cubic CsF6Ni2 (space group Fd-3m, #227) by r2SCAN+U → mass density 4.62 g/cm³, E_compound − E_competing phases 0 meV per atom
orthorhombic O6SnTi2 (space group Pbcn, #60) by r2SCAN+U+rVV10 → mass density 5.35 g/cm³, E_compound − E_competing phases 10 meV per atom
orthorhombic Sn3Ti2 (space group Cmce, #64) by r2SCAN meta-GGA → mass density 7.15 g/cm³, E_compound − E_competing phases -12 meV per atom, atomisation energy per atom 4.10 eV atom⁻¹, electronic DOS g(E_F) 0.40 per eV per atom
orthorhombic IrZr (space group Cmcm, #63) by r2SCAN meta-GGA → mass density 12.86 g/cm³, E_compound − E_competing phases -124 meV per atom, atomisation energy per atom 7.38 eV atom⁻¹, electronic DOS g(E_F) 0.33 per eV per atom
Bi2Cu4O5 (space group Pnna) by r2SCAN meta-GGA → mass density 7.88 g/cm³, E_compound − E_competing phases 75 meV per atom, atomisation energy per atom 3.93 eV atom⁻¹
tetragonal NaPZn (space group P4/nmm, #129) by LAK → mass density 3.51 g/cm³, E_compound − E_competing phases 28 meV per atom
monoclinic AsP3Si2Zn2 (space group C2, #5) by r2SCAN meta-GGA → mass density 3.77 g/cm³, E_compound − E_competing phases 4 meV per atom, atomisation energy per atom 3.53 eV atom⁻¹
cubic CaH6LiNi (space group F-43m, #216) by r2SCAN meta-GGA → mass density 2.42 g/cm³, E_compound − E_competing phases 25 meV per atom, atomisation energy per atom 2.86 eV atom⁻¹, electronic DOS g(E_F) 0.16 per eV per atom
monoclinic BaP3 (space group C2/m, #12) by r2SCAN meta-GGA → mass density 3.82 g/cm³, E_compound − E_competing phases -33 meV per atom, atomisation energy per atom 3.89 eV atom⁻¹
tetragonal Fe8Ir (space group I4/mmm, #139) by r2SCAN meta-GGA → mass density 9.67 g/cm³, E_compound − E_competing phases 6 meV per atom, atomisation energy per atom 5.02 eV atom⁻¹, electronic DOS g(E_F) 0.67 per eV per atom
Ti2NbPd (space group P4/mmm) by r2SCAN meta-GGA → mass density 7.47 g/cm³, E_compound − E_competing phases 16 meV per atom, atomisation energy per atom 5.30 eV atom⁻¹, electronic DOS g(E_F) 0.78 per eV per atom
MnCo3Ga4 (space group I4/mmm) by r2SCAN meta-GGA → mass density 8.61 g/cm³, E_compound − E_competing phases 97 meV per atom, atomisation energy per atom 3.70 eV atom⁻¹, electronic DOS g(E_F) 0.34 per eV per atom
beta-Sr2SiO4 (space group P21/c) by r2SCAN meta-GGA → mass density 4.54 g/cm³, E_compound − E_competing phases -59 meV per atom, atomisation energy per atom 6.10 eV atom⁻¹; vs experiment: Sr2SiO4 (orthorhombic, Pnma): density 4.506 g/cm³
orthorhombic IrO8Ru3 (space group Immm, #71) by r2SCAN meta-GGA → mass density 8.22 g/cm³, E_compound − E_competing phases 0 meV per atom, atomisation energy per atom 5.20 eV atom⁻¹, electronic DOS g(E_F) 0.39 per eV per atom
MgHg4Te5 (space group I-4m2) by r2SCAN+rVV10 → mass density 7.06 g/cm³, E_compound − E_competing phases 7 meV per atom, atomisation energy per atom 2.06 eV atom⁻¹
orthorhombic LaNiSn3 (space group Cmmm, #65) by r2SCAN+rVV10 → mass density 7.66 g/cm³, E_compound − E_competing phases -23 meV per atom, atomisation energy per atom 4.49 eV atom⁻¹, electronic DOS g(E_F) 0.30 per eV per atom
L10 GaMn (space group P4/mmm, #123) by revTPSS → mass density 8.04 g/cm³, electronic DOS g(E_F) 0.42 per eV per atom
tetragonal AuS2Tl (space group P4/mbm, #127) by r2SCAN meta-GGA → mass density 7.67 g/cm³, E_compound − E_competing phases 12 meV per atom, atomisation energy per atom 3.10 eV atom⁻¹
γ-magnesium silver antimonide by r2SCAN meta-GGA → mass density 5.72 g/cm³, atomisation energy per atom 2.62 eV atom⁻¹
CaAg4Ga2 (space group I4/mmm) by r2SCAN meta-GGA → mass density 7.74 g/cm³, E_compound − E_competing phases 96 meV per atom, atomisation energy per atom 2.91 eV atom⁻¹, electronic DOS g(E_F) 0.30 per eV per atom
delafossite platinum cobaltate by r2SCAN+rVV10 → mass density 11.72 g/cm³, E_compound − E_competing phases -124 meV per atom, atomisation energy per atom 5.32 eV atom⁻¹, electronic DOS g(E_F) 0.10 per eV per atom
orthorhombic GdNiSi2 (space group Cmcm, #63) by r2SCAN meta-GGA → mass density 6.90 g/cm³, E_compound − E_competing phases -33 meV per atom, atomisation energy per atom 5.35 eV atom⁻¹, electronic DOS g(E_F) 0.35 per eV per atom
monoclinic OsTe3V (space group P2_1/m, #11) by r2SCAN+rVV10 → mass density 8.10 g/cm³, E_compound − E_competing phases 283 meV per atom, atomisation energy per atom 4.30 eV atom⁻¹, electronic DOS g(E_F) 0.27 per eV per atom
CuAl2-type Ta2Ni (space group I4/mcm) by r2SCAN meta-GGA → mass density 15.06 g/cm³, E_compound − E_competing phases -58 meV per atom, atomisation energy per atom 7.11 eV atom⁻¹, electronic DOS g(E_F) 0.85 per eV per atom
monoclinic InS4Sb (space group P2/m, #10) by r2SCAN meta-GGA → mass density 4.14 g/cm³, E_compound − E_competing phases 71 meV per atom, atomisation energy per atom 3.18 eV atom⁻¹
orthorhombic NbPV (space group Pnma, #62) by r2SCAN meta-GGA → mass density 6.94 g/cm³, E_compound − E_competing phases -87 meV per atom, atomisation energy per atom 5.82 eV atom⁻¹, electronic DOS g(E_F) 0.60 per eV per atom
ZnAl4As4Se (space group R3m) by r2SCAN meta-GGA → mass density 4.01 g/cm³, E_compound − E_competing phases 4 meV per atom, atomisation energy per atom 3.65 eV atom⁻¹
cubic CuNi3 (space group Pm-3m, #221) by r2SCAN meta-GGA → mass density 9.30 g/cm³, E_compound − E_competing phases 54 meV per atom, atomisation energy per atom 4.41 eV atom⁻¹, electronic DOS g(E_F) 0.83 per eV per atom
rhombohedral B3Ba3InO9 (space group R-3, #148) by r2SCAN meta-GGA → mass density 5.27 g/cm³, E_compound − E_competing phases -32 meV per atom, atomisation energy per atom 6.12 eV atom⁻¹
LiAlSi3O8 (space group P-1) by r2SCAN meta-GGA → mass density 2.68 g/cm³, E_compound − E_competing phases 19 meV per atom, atomisation energy per atom 6.24 eV atom⁻¹; vs experiment: LiAlSi3O8 (phase not stated): density 2.41 g/cm³
Pr3Co3Ga (space group Cmcm) by DFT (PBEsol) → mass density 8.04 g/cm³, E_compound − E_competing phases 28 meV per atom, electronic DOS g(E_F) 1.05 per eV per atom
La5Ag3 (space group I4/mcm) by r2SCAN meta-GGA → mass density 6.84 g/cm³, E_compound − E_competing phases 43 meV per atom, atomisation energy per atom 3.69 eV atom⁻¹, electronic DOS g(E_F) 0.93 per eV per atom